Simulation summary

Y4FeRuNi2 (I4/mmm) (-0.75% biaxial strain in the (110) plane) was studied in PET-OMat-S (machine-learned potential), where its strain energy equals 1.074 meV atom⁻¹ and its average in-plane stress (tensile positive) equals -1.220 GPa.
Within PET-MAD-S 1.6 (machine-learned potential), zinc-blende boron nitride (+2.4% uniaxial strain along [001], other dimensions held) is found to have a strain energy of 7.691 meV atom⁻¹ and a σ (uniaxial, tension positive) of 17.30 GPa.
Li4OBr2 (I4/mmm, tetragonal) (+2.25% uniaxial strain along [110]) was studied in PBEsol+D3, where its strain energy equals 1.587 meV atom⁻¹ and its σ (uniaxial, tension positive) equals 1.580 GPa.
SnGe3S2Se2 (R3m, rhombohedral) (-1.5% biaxial strain in the (0001) plane, other dimensions held) was studied in SG4, where its strain energy equals 4.715 meV atom⁻¹ and its average in-plane stress (tensile positive) equals -2.288 GPa.